Computed values

mBEEF gives the (100) surface of Y3GeC (Cmcm) (3.7 Å film) (remark: doubtful: the cells may differ in a second way, such as a distortion that only some of them made, so their differences needn't come from the stated change) a work function of 2.7 eV. r2SCAN+SOC gives a Mg2Hf2Ti(110) slab (I4/mmm, tetragonal) (4.2 Å film) (remark: doubtful: it includes the strain energy of another functional's geometry) a surface energy of 1.4 J/m².